Computed values

- Y2C3N6 (space group P-1), Rh substituting for Y, 1 in 6: HSE06 hybrid DFT computed max. energy gap near E_F 1.960 eV, computed HOMO-LUMO gap 1.960 eV
- Y6ScAlN8 (space group R-3m, No. 166), neutral missing Y atom (site 3 of 3), 48 atoms per supercell: B3LYP (remark: doubtful: the moment doesn't fit the electron count, so bands are partly filled on this k-mesh) computed max. energy gap near E_F 0.303 eV, computed HOMO-LUMO gap 0.000 eV, net spin magnetisation per cell 2 Bohr magnetons, largest local magnetic moment (spin contribution) 0.570 Bohr magnetons
- CsClF2 (space group Pnnm, No. 58), neutral missing Cl atom, 32 atoms per supercell: r2SCAN meta-GGA computed max. energy gap near E_F 4.155 eV, computed HOMO-LUMO gap 0.000 eV
- BeLa3CrS7 (space group P63, No. 173), neutral missing La atom, 24 atoms per supercell: DD-r2SCANH (remark: not the ground state; doubtful: the moment doesn't fit the electron count, so bands are partly filled on this k-mesh) computed max. energy gap near E_F 1.227 eV, computed HOMO-LUMO gap 0.000 eV, net spin magnetisation per cell 7.5 Bohr magnetons, largest local magnetic moment (spin contribution) 2.901 Bohr magnetons